[HSE] YCuOSe (space group No. 129), pressurized to 7.5 GPa: theoretical VBM–CBM gap = 2.80 eV [observed: YCuOSe (P4/nmm) at ambient pressure: optical gap 2.58 eV (polycrystal, bulk)]
[TM] β-NiAs₂: theoretical VBM–CBM gap = 0.00 eV [observed: band gap 0.05 eV (β, rammelsbergite, marcasite type, ceramic, approximate thermal gap from 400-500 K data, sintered sample, resistivity versus temperature)]
[HSE] Ag2LaYSe4 (space group P2/m): theoretical VBM–CBM gap = 2.47 eV
[r²SCAN] HfNi₃ (space group No. 221): theoretical VBM–CBM gap = 0.00 eV
[DFT-LDA] Bi₃GaO (space group No. 221): theoretical VBM–CBM gap = 0.00 eV
[HSE] ScHgGaAl (space group No. 47): theoretical VBM–CBM gap = 0.00 eV
[WC] ordered Sc₀.₂₅Ga₀.₂₅Al₀.₅N (space group No. 10), constrained to the ScInAl₂N₄ lattice: theoretical VBM–CBM gap = 1.01 eV
[HSE] Rb2PbSe2O8 (space group R-3m), on the lattice of K2PbSe2O8: theoretical VBM–CBM gap = 5.31 eV